Computed values

Within hybrid DFT (HSE06), interstitial O near the interface of amorphous HfO2 on amorphous In2O3 (6.8 Å into the amorphous In2O3 from interface 1, bonded to 1 In + 2 O at charge +2, bonded to 4 In at charge -2) (remark: one site in one model; the defect moves or rebonds away from this site; this method missed its lab check) is found to have an isotropic O-17 hyperfine coupling of the atom with the most spin (charge state +1) of -71.4 MHz.
Within hybrid DFT (HSE06), substitutional Ga on an Si site near the amorphous SiO$_2$/amorphous InGaZnO$_4$ interface (at a depth of 1.3 Å in amorphous SiO$_2$ from interface 1, 4-fold coordinated by O) (remark: one site in one model; this method missed its lab check) is found to have an isotropic O-17 hyperfine coupling of the atom with the most spin (charge state 0) of -44.9 MHz.